Computed values

DFT (r2SCAN) gives La₂MgSi₂ [P4/mbm, tetragonal] a 5d orbital population per La atom (occupied states) of 2.3, a La 5d-band center vs. EF (occupied states) of -1.88 eV, a 4f orbital population per La atom (occupied states) of 0.1, a La 4f-band center vs. EF (occupied states) of -1.40 eV, a 3p orbital population per Si atom (occupied states) of 3.1 and a Si 3p-band center vs. EF (occupied states) of -2.13 eV.
DFT (r2SCAN) gives Zr5Sn3S [P63/mcm] a 3p orbital population per S atom (occupied states) of 4.5 and a S 3p-band center vs. EF (occupied states) of -5.68 eV.
DFT (r2SCAN) predicts that LaSc₂Au₃ [P4/mmm, tetragonal] has a 5d orbital population per La atom (occupied states) of 2.4, a La 5d-band center vs. EF (occupied states) of -2.08 eV, a 4f orbital population per La atom (occupied states) of 0.2, a La 4f-band center vs. EF (occupied states) of -1.83 eV, a 3d orbital population per Sc atom (occupied states) of 1.8 and a Sc 3d-band center vs. EF (occupied states) of -2.51 eV.
DFT (r2SCAN) gives LaY3In2 [Pmc21] a 5d orbital population per La atom (occupied states) of 2.3, a La 5d-band center vs. EF (occupied states) of -1.29 eV, a 4f orbital population per La atom (occupied states) of 0.1, a La 4f-band center vs. EF (occupied states) of -0.74 eV, a 4d orbital population per Y atom (occupied states) of 1.9 and an Y 4d-band center vs. EF (occupied states) of -1.39 eV.
r²SCAN+rVV10 predicts that CsAu₃S₂ [P-3m1, trigonal] has a 5p orbital population per Cs atom (occupied states) of 6.0, an occupied Cs 5p band center relative to the valence band maximum of -8.45 eV, a 5d orbital population per Au atom (occupied states) of 9.6, an occupied Au 5d band center relative to the valence band maximum of -3.36 eV, a 3p orbital population per S atom (occupied states) of 4.7 and an occupied S 3p band center relative to the valence band maximum of -3.47 eV.
DFT (r2SCAN) predicts that Ba₈Ge₂P [C2/m, monoclinic] has a 3p orbital population per P atom (occupied states) of 4.9 and a P 3p-band center vs. EF (occupied states) of -2.15 eV.
r²SCAN+rVV10 gives Y₆Sb₂Te₃S [C2/m, monoclinic] a 4d orbital population per Y atom (occupied states) of 2.1, an Y 4d-band center vs. EF (occupied states) of -3.36 eV, a 5s orbital population per Sb atom (occupied states) of 1.5, a Sb 5s-band center vs. EF (occupied states) of -10.07 eV, a 5p orbital population per Sb atom (occupied states) of 3.9 and a Sb 5p-band center vs. EF (occupied states) of -3.12 eV.
DFT (r2SCAN) predicts that LaCuZn₁₁ [C2/m, monoclinic] has a 3d orbital population per Zn atom (occupied states) of 10 and a Zn 3d-band center vs. EF (occupied states) of -7.63 eV.
r²SCAN+U+rVV10 gives AgMnSbCl₆ [P-31c, trigonal] a 5p orbital population per Sb atom (occupied states) of 1.9, a 3p orbital population per Cl atom (occupied states) of 5.5 and an occupied Cl 3p band center relative to the valence band maximum of -2.92 eV.
DFT (r2SCAN) predicts that Sr₄Hf₃O₁₀ [Cmce, orthorhombic] has a 5d orbital population per Hf atom (occupied states) of 1.8, an occupied Hf 5d band center relative to the valence band maximum of -2.70 eV, a 2p orbital population per O atom (occupied states) of 5.1 and an occupied O 2p band center relative to the valence band maximum of -1.58 eV.
r²SCAN+U gives Ti₃VO₈ [C222, orthorhombic] a 3d orbital population per Ti atom (occupied states) of 1.9, an occupied Ti 3d band center relative to the valence band maximum of -4.60 eV, a 3d orbital population per V atom (occupied states) of 2.9, an occupied V 3d band center relative to the valence band maximum of -3.71 eV, a 2p orbital population per O atom (occupied states) of 4.9 and an occupied O 2p band center relative to the valence band maximum of -3.79 eV.
DFT (r2SCAN) gives Ba4Bi3O10 [I4/mmm] a 2p orbital population per O atom (occupied states) of 5.1 and an O 2p-band center vs. EF (occupied states) of -3.34 eV.
DFT (r2SCAN) predicts that VNiRhZn [P4mm, tetragonal] has a 3d orbital population per Zn atom (occupied states) of 10 and a Zn 3d-band center vs. EF (occupied states) of -7.36 eV.
DFT (r2SCAN) predicts that Ni₉GaSb₂ [P4/mmm, tetragonal] has a 3d orbital population per Ni atom (occupied states) of 8.9, a Ni 3d-band center vs. EF (occupied states) of -2.01 eV, a 4s orbital population per Ga atom (occupied states) of 1.3, a Ga 4s-band center vs. EF (occupied states) of -7.56 eV, a 4p orbital population per Ga atom (occupied states) of 2.5 and a Ga 4p-band center vs. EF (occupied states) of -4.34 eV.
r²SCAN+rVV10 gives C₁₀H₁₈O₅ [C2, monoclinic] a 2p orbital population per C atom (occupied states) of 2.7, an occupied C 2p band center relative to the valence band maximum of -4.64 eV, a 1s orbital population per H atom (occupied states) of 0.7, an occupied H 1s band center relative to the valence band maximum of -4.73 eV, a 2p orbital population per O atom (occupied states) of 4.6 and an occupied O 2p band center relative to the valence band maximum of -3.27 eV.
DFT (r2SCAN) gives ZrFe₆Ga₆ [Immm, orthorhombic] a 4p orbital population per Ga atom (occupied states) of 2.4 and a Ga 4p-band center vs. EF (occupied states) of -3.60 eV.
DFT (r2SCAN) predicts that Ag₂Bi₂SeS₃ [Imm2, orthorhombic] has a 4d orbital population per Ag atom (occupied states) of 9.9, an occupied Ag 4d band center relative to the valence band maximum of -3.37 eV, a 6s orbital population per Bi atom (occupied states) of 1.9, an occupied Bi 6s band center relative to the valence band maximum of -10.92 eV, a 6p orbital population per Bi atom (occupied states) of 2.2 and a 4p orbital population per Se atom (occupied states) of 4.7.
r²SCAN+rVV10 gives Pb₂In₃PaSe₆ [C2/m, monoclinic] a 6d orbital population per Pa atom (occupied states) of 2.8, a 5f orbital population per Pa atom (occupied states) of 1.6, an occupied Pa 5f band center relative to the valence band maximum of -1.41 eV, a 4p orbital population per Se atom (occupied states) of 4.4 and an occupied Se 4p band center relative to the valence band maximum of -2.61 eV.
DFT (r2SCAN) gives CaPtZnGa₂ [Imm2, orthorhombic] a 5d orbital population per Pt atom (occupied states) of 9.2, a Pt 5d-band center vs. EF (occupied states) of -3.44 eV, a 3d orbital population per Zn atom (occupied states) of 10, a Zn 3d-band center vs. EF (occupied states) of -7.43 eV, a 4s orbital population per Ga atom (occupied states) of 1.3 and a Ga 4s-band center vs. EF (occupied states) of -6.59 eV.
r²SCAN+rVV10 gives TiGeSe3 [Pnma] a 3d orbital population per Ti atom (occupied states) of 2.6, an occupied Ti 3d band center relative to the valence band maximum of -2.94 eV, a 4s orbital population per Ge atom (occupied states) of 1.8, an occupied Ge 4s band center relative to the valence band maximum of -7.01 eV, a 4p orbital population per Ge atom (occupied states) of 2.0 and a 4p orbital population per Se atom (occupied states) of 4.4.
DFT (r2SCAN) gives LaCu₆Ge₂ [P4/mmm, tetragonal] a 4s orbital population per Ge atom (occupied states) of 1.4, a Ge 4s-band center vs. EF (occupied states) of -9.07 eV, a 4p orbital population per Ge atom (occupied states) of 3.2 and a Ge 4p-band center vs. EF (occupied states) of -3.36 eV.
DFT (r2SCAN) predicts that MgMnAl₉ [P6₃/mmc, hexagonal] has a 3d orbital population per Mn atom (occupied states) of 6.2, a Mn 3d-band center vs. EF (occupied states) of -1.92 eV, a 3p orbital population per Al atom (occupied states) of 2.2 and an Al 3p-band center vs. EF (occupied states) of -3.71 eV.
r²SCAN+U predicts that K₂TlPuF₆ [P2₁/c, monoclinic] has a 6d orbital population per Pu atom (occupied states) of 1.0, an occupied Pu 6d band center relative to the valence band maximum of -5.63 eV, a 5f orbital population per Pu atom (occupied states) of 5.2, an occupied Pu 5f band center relative to the valence band maximum of -0.48 eV, a 2p orbital population per F atom (occupied states) of 5.6 and an occupied F 2p band center relative to the valence band maximum of -5.14 eV.
DFT (r2SCAN) predicts that La3Rh2Si3 [Cmcm] has a 3p orbital population per Si atom (occupied states) of 2.8 and a Si 3p-band center vs. EF (occupied states) of -2.56 eV.
DFT (r2SCAN) gives Li3Y2ScSe6 [C2/m] a 4d orbital population per Y atom (occupied states) of 1.8, a 3d orbital population per Sc atom (occupied states) of 1.6, a 4p orbital population per Se atom (occupied states) of 4.9 and an occupied Se 4p band center relative to the valence band maximum of -1.94 eV.
DFT (r2SCAN) gives Ta2V4Si3C3 [C2/c] a 2p orbital population per C atom (occupied states) of 3.3 and a C 2p-band center vs. EF (occupied states) of -4.90 eV.
DFT (r2SCAN) gives Sr₂CoPdN [P4/mmm, tetragonal] a 3d orbital population per Co atom (occupied states) of 7.7, a Co 3d-band center vs. EF (occupied states) of -2.25 eV, a 4d orbital population per Pd atom (occupied states) of 9.7, a Pd 4d-band center vs. EF (occupied states) of -2.28 eV, a 2p orbital population per N atom (occupied states) of 4.5 and a N 2p-band center vs. EF (occupied states) of -3.97 eV.
r²SCAN+rVV10 predicts that C₁₂H₁₃F₃N₂O₅ [P1, triclinic] has a 2p orbital population per C atom (occupied states) of 2.5, an occupied C 2p band center relative to the valence band maximum of -5.77 eV, a 1s orbital population per H atom (occupied states) of 0.6, an occupied H 1s band center relative to the valence band maximum of -6.42 eV, a 2p orbital population per O atom (occupied states) of 4.7 and an occupied O 2p band center relative to the valence band maximum of -3.85 eV.
r²SCAN+U gives LiLa₄NiO₈ [Cmmm, orthorhombic] a 2p orbital population per O atom (occupied states) of 4.9 and an occupied O 2p band center relative to the valence band maximum of -1.91 eV.
DFT (r2SCAN) predicts that Au₉Zn₄ [I4/m, tetragonal] has a 5d orbital population per Au atom (occupied states) of 9.8, an Au 5d-band center vs. EF (occupied states) of -4.78 eV, a 3d orbital population per Zn atom (occupied states) of 10 and a Zn 3d-band center vs. EF (occupied states) of -7.81 eV.
DFT (r2SCAN) gives indium metaphosphate [Cc, monoclinic] a 5s orbital population per In atom (occupied states) of 0.5, an occupied In 5s band center relative to the valence band maximum of -6.49 eV, a 5p orbital population per In atom (occupied states) of 0.7, an occupied In 5p band center relative to the valence band maximum of -4.66 eV, a 3p orbital population per P atom (occupied states) of 1.1 and an occupied P 3p band center relative to the valence band maximum of -5.60 eV.
r²SCAN+rVV10 gives Sb3TeSe6 [P21/m] a 4p orbital population per Se atom (occupied states) of 4.4 and a Se 4p-band center vs. EF (occupied states) of -3.44 eV.